When Pb substituting for Si (Pb(Si)) in vanadium disilicide (VSi2) [I4/mmm] (1-in-18 replacement) is calculated with r2SCAN+SOC, the ΔE_sub is 3.6 eV.

We ran r2SCAN meta-GGA on Sc substituting for Hf (Sc(Hf)) in cubic hafnium vanadate [Pa-3] (1-in-4 replacement) and found that its net spin magnetisation per cell is 1 μB and its largest on-site spin moment is 0.078 μB.

When TmRe2 [P6_3/mmc] is calculated with GGA-PBEsol, the mean density of states in a window of roughly ±0.4 eV centred on EF is 2.637 states/eV per atom, the spin polarization near the Fermi level is -73.93 % and the largest on-site spin moment is 1.480 μB.

When the (10-10) Sr6Pt2Au surface [P-31m] (slab thickness = 12.9 Å) is calculated with r2SCAN meta-GGA (remark: doubtful), the mean density of states in a window of roughly ±0.2 eV centred on EF is 0.494 states/eV per atom.

We ran GGA-PBEsol on the (11-20) surface of HfZrCN [P3m1] (6.4 Å film) and found that its workfunction is 3.5 eV.

When the (0001) hcp cobalt metal surface (slab thickness = 9.9 Å) is calculated with GGA-PBEsol, the average nearest-neighbour interatomic distance is 2.401 Å, the slab thickness between the outermost nuclei is 7.841 Å and the shortest interatomic distance is 2.390 Å.

When a neutral Te antisite on the Se site (Te(Se)) (site 2 of 5) in a sheet of In5GaTeSe5 (cell size N_atoms = 36) is calculated with r2SCAN meta-GGA, the electron affinity is 4.1 eV.

When a neutral O interstitial in NbTi5C6 [P-3m1] (48-atom cell, from the pure elements) is calculated with HSE06 hybrid DFT (remark: doubtful: it includes the strain energy of another functional's geometry), the defect formation enthalpy ΔHf is 2.4 eV.